{"formula": "tetragonal Ti₁₀CoAs₅", "sg": "I422, no. 97", "case": "(411) facet", "xc": "r²SCAN", "E_surf [J m-2]": 1.82}
{"formula": "monoclinic La₆Ir₂O", "sg": "P2₁/c, no. 14", "case": "(001) facet", "xc": "r²SCAN", "E_surf [J m-2]": 0.75}
{"formula": "LaTh3N4", "sg": "Cmmm", "case": "(201) surface", "xc": "r2SCAN+rVV10", "E_surf [J m-2]": 1.26}
{"formula": "Ni3P-type Ta₃Ge", "case": "(110) facet", "xc": "r²SCAN", "E_surf [J m-2]": 2.20}
{"formula": "tetragonal HgBeTe₂", "sg": "I4̄2d, no. 122", "case": "(102) facet", "xc": "r2SCAN+rVV10", "E_surf [J m-2]": 0.39}
{"formula": "Co7Zn", "sg": "P-6m2", "case": "(10-10) surface", "xc": "r²SCAN", "E_surf [J m-2]": 2.03}
{"formula": "Al4TiO8", "sg": "C2/m", "case": "(20-1) surface", "xc": "r²SCAN", "E_surf [J m-2]": 1.05}
{"formula": "cubic Y₁₂Ni₆Pb", "sg": "Im3̄, no. 204", "case": "(211) facet", "xc": "r²SCAN", "E_surf [J m-2]": 1.16}
{"formula": "Nb4CoSi", "sg": "P4/mcc", "case": "(110) surface, no spin", "xc": "r²SCAN", "E_surf [J m-2]": 2.74}
{"formula": "Al2GeTe", "sg": "I-42d", "case": "(102) surface", "xc": "r2SCAN+rVV10", "E_surf [J m-2]": 0.83}
{"formula": "triclinic CaRuO₄", "sg": "P1̄, no. 2", "case": "(1̄11) facet", "xc": "r²SCAN", "E_surf [J m-2]": 0.57}
{"formula": "Ti3Zn2O", "sg": "P4132", "case": "(211) surface", "xc": "r²SCAN", "E_surf [J m-2]": 1.98}
{"formula": "cubic WTc₂Si", "sg": "Fm3̄m, no. 225", "case": "(111) facet", "xc": "r²SCAN", "E_surf [J m-2]": 2.97}
{"formula": "orthorhombic dicobalt germanide", "sg": "Pnma, no. 62", "case": "(210) facet", "xc": "r²SCAN", "E_surf [J m-2]": 1.41}
{"formula": "orthorhombic Sb₂Se₂S", "sg": "Pnma, no. 62", "case": "(100) facet", "xc": "r2SCAN+rVV10", "E_surf [J m-2]": 0.20}
{"formula": "rhombohedral Ti₅TaOs₄", "sg": "R3̄m, no. 166", "case": "(112̄0) facet", "xc": "r²SCAN", "E_surf [J m-2]": 2.81}